Calculations on Ba2RuSnO6 (P4/mmm) with PBEsol yield a density of states N(E) averaged over approximately EF ± 0.4 eV of 0.400 states/eV per atom and a spin polarisation near the Fermi level of 0.52 %. With WC, we obtain for Se (Pm-3m) a density of states N(E) averaged over approximately EF ± 0.4 eV of 0.511 states/eV per atom. Calculations on yttrium incorporated on the strontium sublattice in C15 Pt2Sr (site fraction 1/8) with rev-vdW-DF2 yield a density of states N(E) averaged over approximately EF ± 0.4 eV of 0.593 states/eV per atom. Calculations on Sn3CuO4 (P4mm) with rev-vdW-DF2 yield a density of states N(E) averaged over approximately EF ± 0.4 eV of 0.216 states/eV per atom.